Calculated properties

| Compound | Case | Method | Remark | Result |
|---|---|---|---|---|
| the gas-phase ligand exchange PtF6 + Al(CH3)2Cl → PtClF5 + Al(CH3)2F | - | ωB97X-D3(BJ) | - | r(Pt–Cl) for the bond formed in the first product 2.23 Å; Mayer bond order (MBO) of the newly formed Pt–Cl bond in the first product 0.96; Hirshfeld partial charge on the Pt atom of the first product 0.91 e; new Al–F bond length in the second product 1.67 Å; Mayer bond order of the second product's new aluminum–fluorine bond 1.06; Hirshfeld charge on Al in the second product 0.65 e |
| amorphous In-Zn-O with In:Zn = 1:1 | Zn atom (bonded to 4 O; 3.73 Å from the defect) at an O vacancy (charge 0; the missing O was bonded to 1 In and 2 Zn; nearest metals Zn at 1.4 Å, Zn at 1.7 Å, In at 1.9 Å, Zn at 3.4 Å and Zn at 3.5 Å) | LAK on r2SCAN geometries | such values missed their lab check; a learned potential made the glass | C_Q(⁶⁷Zn) 23.3 MHz |